Formula, Symmetry, Theory, Remark, Net magnetic moment [μB/atom]
InGaV2O6, Pnma, r2SCAN+U, -, 0.00
TaIrB, Pnma, r2SCAN, -, 0.00
RhSbSe, P213, r2SCAN+rVV10, -, 0.00
Mg3TeO6, R-3, r2SCAN, -, 0.00
CrSnSeO4, R-3m, r2SCAN+U+rVV10, the magnetic order is undecided, 0.43
VWSi2, P21, r2SCAN, -, 0.00
InB, P-1, r2SCAN, -, 0.00
TaOs, Pm-3m, r2SCAN, -, 0.00
C11b NbSi2, -, r2SCAN, -, 0.00
NaSrSb, F-43m, r2SCAN, -, 0.00
Mg4Ni2GeO8, I4/mmm, r2SCAN, -, 0.00
Sc2RhO5, P-3c1, r2SCAN, the magnetic order is undecided, 0.12
Bi2CoMnO6, C2/c, r2SCAN+U, -, 0.60
GaNbO3, Fd-3m, r2SCAN, -, 0.00
NiAu4S3, P1, r2SCAN+rVV10, -, 0.00
Ru(SCN)2, C2/m, r2SCAN+rVV10, -, 0.00
LiFeAlH6, P31c, r2SCAN, -, 0.00
NaMgPS4, I-4, r2SCAN+rVV10, -, 0.00
Ni2Si, P-62m, r2SCAN, -, 0.00
Nb4VN5, P63/mmc, r2SCAN, -, 0.00
Ni3Cr2O6, C2/m, r2SCAN+U, -, 0.00
Ni4Bi2S, P-1, r2SCAN+rVV10, the magnetic order is undecided, 0.17
Co8Si, I4/mmm, r2SCAN, -, 1.54
A15 Nb3Sn, -, r2SCAN, the magnetic order is undecided, 0.13
HfTaN3, Pcca, r2SCAN, -, 0.00
K2Na2CdP2, R-3m, r2SCAN, -, 0.00
Ba3O2(O2), Cmcm, r2SCAN, -, 0.00
ScTi3Mn8, C2/m, r2SCAN, the magnetic order is undecided, 0.63
Sc2GeSe4, Fd-3m, r2SCAN+rVV10, -, 0.00
CoFeSe3, Pmn21, r2SCAN+rVV10, -, 0.21
BaTi3Ga5, C2/m, r2SCAN, -, 0.00
Nb4Mn2Be5Si, Amm2, r2SCAN, -, 0.00